Simulation summary

crystal	space group	system	theory	remark	result
RhCu5	P4/mmm	-	SevenNet-l3i5 (machine-learned potential)	-	energy of formation 0.03 eV per atom
Ag2ZnSiS2Se2	Fmm2	-	GGA-PBEsol	-	energy of formation -0.40 eV per atom
YTl2BiSeS3	Pm	-	r²SCAN	-	mean electron mass 0.27 electron masses
Ga2BiSbO8	Immm	on the lattice of Al2BiSbO8	GGA-PBEsol	without LO-TO splitting	top optical phonon 784 cm⁻¹